Simulation summary

We ran r2SCAN on an O atom (bonded to 3 Ga; 3.14 Å from the defect) at interstitial H (charge +1; as a hydroxyl; nearest metals Ga at 2.3 Å, Zn at 2.4 Å, Ga at 2.5 Å, Ga at 2.5 Å and Zn at 2.6 Å) in amorphous gallium zinc oxide with an atomic Ga:Zn ratio of 2:1 (remark: such values missed their lab check; a learned potential made the glass) and found that its ¹⁷O quadrupolar coupling constant C_Q is 5.49 MHz and its asymmetry ηQ of the quadrupole coupling tensor is 0.27. When an O atom (bonded to 4 In; 3.73 Å from the defect) at an O vacancy (charge +2; the missing O was bonded to 4 In; nearest metals In at 2.5 Å, In at 2.6 Å, In at 2.7 Å, In at 2.8 Å and Ga at 2.9 Å) in amorphous indium gallium oxide with an atomic In:Ga ratio of 3:1 is calculated with HSE06 on r2SCAN geometries (remark: such values missed their lab check; a learned potential made the glass), the ¹⁷O quadrupolar coupling constant C_Q is 2.35 MHz. We ran HSE06 on r2SCAN geometries on an O atom (bonded to 3 In; 3.15 Å from the defect) at an O vacancy holding two H (charge +2; as one H on metal and a hydroxyl; the missing O was bonded to 1 In and 2 Ga; nearest metals Ga at 2.0 Å, Ga at 2.1 Å, In at 2.4 Å, In at 3.0 Å and Ga at 3.7 Å) in amorphous In-Ga oxide (In:Ga = 2:1) (remark: such values missed their lab check; a learned potential made the glass) and found that its ¹⁷O quadrupolar coupling constant C_Q is 5.83 MHz. We ran LAK on r2SCAN geometries on an O atom (bonded to 2 Ga and 1 Zn; 2.16 Å from the defect) at interstitial H (charge -1; as a hydroxyl; nearest metals Ga at 2.5 Å, Ga at 2.7 Å, In at 2.7 Å, In at 2.7 Å and Zn at 2.8 Å) in amorphous In-Ga-Zn oxide (In:Ga:Zn = 1:4:1) (remark: such values missed their lab check; a learned potential made the glass; metals trap two of the electrons, and in HSE06 such forms are almost never as stable as charge +1; includes a lasting rearrangement of the glass) and found that its ¹⁷O quadrupolar coupling constant C_Q is 4.77 MHz. When an O atom (bonded to 2 In and 2 Zn; 2.63 Å from the defect) at an O vacancy holding two H (charge +2; as one H on metal and a hydroxyl; the missing O was bonded to 2 In and 2 Zn; nearest metals In at 2.1 Å, In at 2.1 Å, Zn at 2.2 Å, Zn at 2.5 Å and Ga at 3.4 Å) in InGaZnO4 (amorphous, quench rate = 3 K/ps) is calculated with r2SCAN (remark: such values missed their lab check; a learned potential made the glass; the sign means little, as η is near 1), the ¹⁷O quadrupolar coupling constant C_Q is 1.59 MHz and the asymmetry ηQ of the quadrupole coupling tensor is 0.92. When an O atom (bonded to 2 In and 1 Ga; 2.72 Å from the defect) at an O vacancy (charge +2; the missing O was bonded to 1 In and 2 Ga; nearest metals Ga at 1.8 Å, In at 1.9 Å, Ga at 2.9 Å, Ga at 3.2 Å and In at 3.7 Å) in amorphous indium gallium oxide with an atomic In:Ga ratio of 1:1 is calculated with HSE06 on r2SCAN geometries (remark: such values missed their lab check; a learned potential made the glass), the ¹⁷O quadrupolar coupling constant C_Q is 5.71 MHz. We ran HSE06 on r2SCAN geometries on an O atom (bonded to 4 In; 2.79 Å from the defect) at an O vacancy holding one H (charge +1; as H on metal; the missing O was bonded to 2 In and 1 Zn; nearest metals Zn at 1.9 Å, In at 2.2 Å, In at 2.5 Å, Zn at 3.2 Å and In at 3.2 Å) in amorphous indium zinc oxide with an atomic In:Zn ratio of 5:1 (remark: such values missed their lab check; a learned potential made the glass; the sign means little, as η is near 1) and found that its ¹⁷O quadrupolar coupling constant C_Q is 3.84 MHz. We ran r2SCAN on an O atom (bonded to 1 In and 3 Zn; 3.91 Å from the defect) at an O vacancy (charge +2; the missing O was bonded to 2 In and 1 Zn; nearest metals Zn at 2.2 Å, In at 2.6 Å, In at 2.6 Å, Zn at 2.9 Å and In at 3.1 Å) in In-Ga-Zn oxide (amorphous, 3:1:2 metal atomic ratio) (remark: such values missed their lab check; a learned potential made the glass) and found that its ¹⁷O quadrupolar coupling constant C_Q is 3.50 MHz and its asymmetry ηQ of the quadrupole coupling tensor is 0.83. We ran HSE06 on r2SCAN geometries on an O atom (bonded to 3 Ga at 1.85 to 1.95 Å) (the highest in coupling of 4 such) in Ga2O3 (amorphous) (non-defective cell, melt-quench realization 7) (remark: such values missed their lab check; a learned potential made the glass) and found that its ¹⁷O quadrupolar coupling constant C_Q is 6.03 MHz. We ran r2SCAN on an O atom (bonded to 3 In and 1 Zn; 3.82 Å from the defect) at an O vacancy holding one H (charge -1; as H on metal; the missing O was bonded to 1 In and 3 Zn; nearest metals Zn at 1.9 Å, Zn at 2.0 Å, Zn at 2.1 Å, In at 2.2 Å and Zn at 3.1 Å) in amorphous indium zinc oxide with an atomic In:Zn ratio of 1:3 (remark: such values missed their lab check; a learned potential made the glass; it may ionize in a larger cell; metals trap two of the electrons, and in HSE06 such forms are almost never as stable as charge +1) and found that its ¹⁷O quadrupolar coupling constant C_Q is 2.35 MHz and its asymmetry ηQ of the quadrupole coupling tensor is 0.63. When an O atom (bonded to 3 In and 1 Zn; 3.31 Å from the defect) at an O vacancy holding one H (charge -1; as H on metal; the missing O was bonded to 1 Ga and 3 Zn; nearest metals Zn at 1.7 Å, Ga at 2.1 Å, Zn at 2.5 Å, Zn at 2.8 Å and In at 2.8 Å) in In-Ga-Zn oxide (amorphous, 2:1:2 metal atomic ratio) is calculated with HSE06 on r2SCAN geometries (remark: such values missed their lab check; a learned potential made the glass; it may ionize in a larger cell; metals trap two of the electrons, and in HSE06 such forms are almost never as stable as charge +1), the ¹⁷O quadrupolar coupling constant C_Q is -2.74 MHz. When an O atom (bonded to 3 In and 1 Zn; 3.80 Å from the defect) at an O vacancy with one H 3.0 Å away (charge -1; as H on metal; the missing O was bonded to 2 Ga and 1 Zn; the metals nearest to the vacant site are Zn at 1.8 Å, In at 2.0 Å, In at 2.5 Å, Ga at 3.3 Å and Ga at 3.5 Å) in amorphous In-Ga-Zn oxide (In:Ga:Zn = 2:3:1) is calculated with r2SCAN (remark: such values missed their lab check; a learned potential made the glass; metals trap two of the electrons, and in HSE06 such forms are almost never as stable as charge +1; includes a lasting rearrangement of the glass), the ¹⁷O quadrupolar coupling constant C_Q is 3.46 MHz and the asymmetry ηQ of the quadrupole coupling tensor is 0.34.